HSE06-D3(BJ)//r2SCAN+rVV10 with a ωB97M-V cluster correction run on α-cristobalite SiO2(101) with 4.9 single silanols per nm², reaction O-Ti(C5H5)(NMe2)2* + NH3 → O-Ti(C5H5)(NH2)(NMe2)* + HNMe2 (co-reactant's ligand exchange; following O-H* + TiCp(NMe2)3 → O-Ti(C5H5)(NMe2)2* + HNMe2; the grafted Ti is bonded to one O of the surface), 1.63 nm² cell (remark: r2SCAN+rVV10 missed its lab check on barriers; a higher saddle may lie on the way) finished: E(TS) − E(adsorbed reactants) = 1.06 eV, E(TS) − E(separated reactants) = 0.31 eV, reverse barrier from an intermediate = 0.45 eV, largest energy rise from any state to any later state along the reaction coordinate, including product desorption = 1.06 eV
r2SCAN run on monoclinic HfO2 in P21/c, Si on Hf's site next to Si on Hf's site, net spin 0 μB at charge 0 and 1 μB at charge -1 (remark: one charge is never the lowest (negative U); one vibration describes it poorly; the host also self-traps holes; such barriers missed their lab check, and real ones can be far lower) finished: height of the crossing point above the initial-state minimum in the configuration coordinate diagram, hole capture at q = -1 = 1.63 eV